Computed values

CsYBe2Br8 [R-3] | r²SCAN+rVV10 shifted to the HSE06 gap | photon energy hν at the 1 per micron onset of direct absorption: 4.46 eV | calculated onset energy in excess of the band gap Eg: 0.06 eV | photon energy hν at the 10 per micron onset of direct absorption: 5.14 eV | direct contribution to the absorption coefficient at 589 nm: 0.00 per μm | ideal solar cell efficiency η (thickness L = 0.5 μm, direct absorption): 0.0 %
monoclinic RbAl2F7 [P2/m] | r²SCAN shifted to the HSE06 gap | photon energy hν at the 1 per micron onset of direct absorption: 9.60 eV | calculated onset energy in excess of the band gap Eg: 0.38 eV | photon energy hν at the 10 per micron onset of direct absorption: 10.72 eV | direct contribution to the absorption coefficient at 589 nm: 0.00 per μm | ideal solar cell efficiency η (thickness L = 0.5 μm, direct absorption): 0.0 %
monoclinic K2LaSmSe4 [P2/m] | r²SCAN+rVV10 shifted to the HSE06 gap (remark: 4f levels left out) | photon energy hν at the 1 per micron onset of direct absorption: 3.23 eV | calculated onset energy in excess of the band gap Eg: 0.45 eV | photon energy hν at the 10 per micron onset of direct absorption: 3.41 eV | direct contribution to the absorption coefficient at 589 nm: 0.00 per μm | ideal solar cell efficiency η (thickness L = 0.5 μm, direct absorption): 2.5 %
trigonal RbCr(SeO4)2 [P-3] | r²SCAN shifted to the HSE06 gap | photon energy hν at the 1 per micron onset of direct absorption: 5.19 eV | calculated onset energy in excess of the band gap Eg: 0.33 eV | photon energy hν at the 10 per micron onset of direct absorption: 6.35 eV | direct contribution to the absorption coefficient at 589 nm: 0.00 per μm | ideal solar cell efficiency η (thickness L = 0.5 μm, direct absorption): 0.0 %
monoclinic bismuth oxide (Bi2O3) [P21/c] | r²SCAN shifted to the HSE06 gap | photon energy hν at the 1 per micron onset of direct absorption: 3.54 eV | calculated onset energy in excess of the band gap Eg: 0.20 eV | photon energy hν at the 10 per micron onset of direct absorption: 4.01 eV | direct contribution to the absorption coefficient at 589 nm: 0.00 per μm | ideal solar cell efficiency η (thickness L = 0.5 μm, direct absorption): 1.2 %
monoclinic ordered Cs0.25Rb0.25Na0.5I [P2/m] | r²SCAN shifted to the HSE06 gap + SOC | photon energy hν at the 1 per micron onset of direct absorption: 4.39 eV | calculated onset energy in excess of the band gap Eg: 0.04 eV | photon energy hν at the 10 per micron onset of direct absorption: 5.39 eV | direct contribution to the absorption coefficient at 589 nm: 0.00 per μm | ideal solar cell efficiency η (thickness L = 0.5 μm, direct absorption): 0.0 %
KMnF3 [I4/mcm] | r²SCAN+U shifted to the HSE06 gap | photon energy hν at the 1 per micron onset of direct absorption: 6.31 eV | calculated onset energy in excess of the band gap Eg: 1.10 eV | photon energy hν at the 10 per micron onset of direct absorption: 6.88 eV | direct contribution to the absorption coefficient at 589 nm: 0.00 per μm | ideal solar cell efficiency η (thickness L = 0.5 μm, direct absorption): 0.0 %
orthorhombic NaHoSiO4 [Pnma] | r²SCAN shifted to the HSE06 gap (remark: 4f levels left out) | photon energy hν at the 1 per micron onset of direct absorption: 6.68 eV | calculated onset energy in excess of the band gap Eg: 0.62 eV | photon energy hν at the 10 per micron onset of direct absorption: 7.48 eV | direct contribution to the absorption coefficient at 589 nm: 0.00 per μm | ideal solar cell efficiency η (thickness L = 0.5 μm, direct absorption): 0.0 %